Computed values

Task: estimate the GGA-PBE result for the (010) surface of Cu-Au compound CuAu (C2/m) (5.5 Å thick).
Answer: ⟨d_NN⟩ 2.672 Å, slab thickness between the outermost nuclei 3.985 Å and shortest interatomic distance 2.647 Å

Q: What does GGA-PBEsol give for the (11-20) surface of CuYOS (R3m) (9.5 Å film)?
A: The ⟨d_NN⟩ is 2.148 Å, the slab thickness between the outermost nuclei is 8.386 Å and the shortest interatomic distance is 2.037 Å.

Task: estimate the GGA-PBEsol result for Pb₂SSe (110) (P4/mmm) (9.0 Å thick).
Answer: ⟨d_NN⟩ 2.909 Å, slab thickness between the outermost nuclei 5.994 Å and shortest interatomic distance 2.823 Å

Q: What does GGA-PBEsol give for delafossite AlAgO₂ (11-20) (R-3m) (7.2 Å thick)?
A: The ⟨d_NN⟩ is 1.889 Å, the slab thickness between the outermost nuclei is 5.884 Å and the shortest interatomic distance is 1.770 Å.

Task: estimate the GGA-PBE result for the (010) surface of hafnium titanium carbide HfTiC₂ (Pmmn) (6.8 Å thick).
Answer: ⟨d_NN⟩ 2.192 Å, slab thickness between the outermost nuclei 4.557 Å and shortest interatomic distance 2.107 Å

Task: estimate the GGA-PBEsol result for the (001) surface of hafnium titanium nitride Hf₂TiN₃ (Immm) (4.7 Å thick).
Answer: ⟨d_NN⟩ 2.143 Å, slab thickness between the outermost nuclei 2.955 Å and shortest interatomic distance 2.134 Å

Task: estimate the GGA-PBE result for Si₂CGe (11-20) (P3m1) (3.5 Å thick).
Answer: ⟨d_NN⟩ 1.938 Å, slab thickness between the outermost nuclei 2.891 Å and shortest interatomic distance 1.782 Å

Task: estimate the GGA-PBEsol result for zinc-blende CuCl (110) (5.6 Å thick).
Answer: ⟨d_NN⟩ 2.254 Å, slab thickness between the outermost nuclei 4.284 Å and shortest interatomic distance 2.233 Å

Task: estimate the rev-vdW-DF2 result for an ultrathin sheet of cadmium iron chloride CdFeCl₄ (C2/m) (number of layers: 1).
Answer: ⟨d_NN⟩ 2.506 Å, vertical distance between the top and bottom atoms 2.877 Å, lattice parameter a 3.644 Å and b-axis length 6.493 Å

Q: What does PBE+D3(BJ) give for an ultrathin sheet of rhombohedral Bi₂Se₃ (N = 2 layers)?
A: The ⟨d_NN⟩ is 2.903 Å, the vertical distance between the top and bottom atoms is 16.54 Å and the average layer-to-layer distance is 9.525 Å.

Task: estimate the GGA-PBE result for the (010) surface of HfZrN (Cmmm) (11.5 Å film).
Answer: ⟨d_NN⟩ 2.227 Å, slab thickness between the outermost nuclei 10.50 Å and shortest interatomic distance 2.189 Å

Task: estimate the GGA-PBE result for the (11-20) surface of Ti2CSn MAX phase (P63/mmc) (6.3 Å film).
Answer: ⟨d_NN⟩ 2.255 Å, slab thickness between the outermost nuclei 4.917 Å and shortest interatomic distance 2.005 Å

Q: What does GGA-PBEsol give for the (010) surface of scandium sulfide Sc₂S₃ (C2/m) (5.5 Å thick)?
A: The ⟨d_NN⟩ is 2.462 Å, the slab thickness between the outermost nuclei is 3.617 Å and the shortest interatomic distance is 2.425 Å.

Task: estimate the GGA-PBE result for the (110) surface of NbRu2Al (Fm-3m) (4.4 Å film).
Answer: ⟨d_NN⟩ 2.533 Å, slab thickness between the outermost nuclei 2.305 Å and shortest interatomic distance 2.494 Å

Q: What does GGA-PBEsol give for the (100) surface of HfZrO4 (Pmmn) (5.4 Å film)?
A: The ⟨d_NN⟩ is 2.068 Å, the slab thickness between the outermost nuclei is 3.784 Å and the shortest interatomic distance is 2.023 Å.

Task: estimate the GGA-PBE result for the (110) surface of Pt-In-Al compound PtInAl (F-43m) (6.6 Å thick).
Answer: ⟨d_NN⟩ 2.631 Å, slab thickness between the outermost nuclei 4.941 Å and shortest interatomic distance 2.521 Å

Q: What does GGA-PBEsol give for L12 Al₃Hf (111) (11.7 Å thick)?
A: The ⟨d_NN⟩ is 2.817 Å, the slab thickness between the outermost nuclei is 9.777 Å and the shortest interatomic distance is 2.760 Å.

Task: estimate the GGA-PBEsol result for the (11-20) surface of potassium lithium niobium selenide KLiNb₂Se₄ (P-3m1) (7.0 Å thick).
Answer: ⟨d_NN⟩ 2.607 Å, slab thickness between the outermost nuclei 6.782 Å and shortest interatomic distance 2.494 Å

Task: estimate the GGA-PBE result for the (001) surface of Pd-Ni compound Pd₂Ni₃ (C2/m) (16.4 Å thick).
Answer: ⟨d_NN⟩ 2.509 Å, slab thickness between the outermost nuclei 14.83 Å and shortest interatomic distance 2.435 Å

Q: What does GGA-PBEsol give for bcc Mo (001) (6.3 Å thick)?
A: The ⟨d_NN⟩ is 2.590 Å, the slab thickness between the outermost nuclei is 4.381 Å and the shortest interatomic distance is 2.590 Å.

Task: estimate the GGA-PBEsol result for a (110)-cut slab of cadmium zinc telluride CdZnTe₂ (approx. thickness 9 Å, S instead of the outermost Te).
Answer: ⟨d_NN⟩ 2.450 Å, vertical distance between the top and bottom atoms 6.316 Å and minimum distance d_min from a substitution site to any atom in the rest of the slab 2.291 Å

Q: What does r2SCAN meta-GGA give for the (11-20) surface of Hf2CN (R-3m) (8.1 Å film)?
A: The ⟨d_NN⟩ is 2.175 Å, the slab thickness between the outermost nuclei is 6.464 Å and the shortest interatomic distance is 2.078 Å.

Q: What does GGA-PBEsol give for the (010) surface of Ga4AlAs4Sb (Cm) (6.1 Å film)?
A: The ⟨d_NN⟩ is 2.464 Å, the slab thickness between the outermost nuclei is 4.843 Å and the shortest interatomic distance is 2.429 Å.

Q: What does rev-vdW-DF2 give for a sheet of RuFeCl6 (R3) (1 layer)?
A: The ⟨d_NN⟩ is 2.353 Å, the vertical distance between the top and bottom atoms is 2.698 Å and the lattice parameter a is 5.998 Å.